Computed values

compound; space group; system; functional; remark; net magnetic moment μ [μB per atom]
trigonal S1 Se9 Sn3 V2; P3m1; at the lattice parameters of Ta2Sn3SSe9; GGA-PBEsol; -; 0.14
tetragonal Co4 Pd1 Pt3; P4mm; -; GGA-PBEsol; -; 1.07
NbMn2Fe; P4/mmm; on the lattice of NbRu2Fe; r²SCAN; -; 1.92
tetragonal Al2 Co2 Hf1 Ir2 Mn1; P-4m2; -; GGA-PBEsol; -; 0.62
orthorhombic Fe5 Ni1 Pt6; Cmmm; -; TM; -; 1.55
orthorhombic Fe1 Mn1 Ni2; Pmmm; -; HSE06; -; 2.00
Y2Co4In3; P-3m1; -; r²SCAN; -; 0.41
tetragonal Co1 Mn1 Zn2; I4/mmm; pressurized to 9 GPa; LDA; -; 0.97
cubic Co4 Cu1 Ti1; F-43m; -; WC; doubtful; 0.63
tetragonal Ba1 Fe1 La1 O6 Ta1; I-4; uniaxial ε_[100] = -2.4%, ε_⊥ = 0; r²SCAN; -; 0.40
monoclinic Co2 Cu5 Ni5; C2/m; (001) biaxial strain, ε = +0.75%; r²SCAN; -; 0.54
CrPt2In; P4/mmm; -; r²SCAN; -; 0.00